Calculations on SiH2(NH2)2 + H2O2 → SiH(OH)(NH2)2 + H2O (in water) (undissociated species, c = 1 mol/L, pure H2O as implicit solvent only) with ωB97M-V/SMD//B3LYP-D4 (remark: checked against only a few measurements) yield a Δ_rG(25 °C) of -446.3 kJ/mol and an electronic reaction energy ΔE of -464.7 kJ/mol.
With r²SCAN-D4/SMD//B3LYP-D4, we obtain for the aqueous reaction H2O + GeF(OH)2(GeH3) → GeH4 + GeF(OH)3 (undissociated molecules at 1 mol/L in pure water, no explicit solvent) (remark: checked against only a few measurements) a Δ_rG(25 °C) of -2.2 kJ/mol.